Formula	Space group	Theory	Mean electron mass [m_e]
CdMg2ZnTe4	Pm	LDA	0.12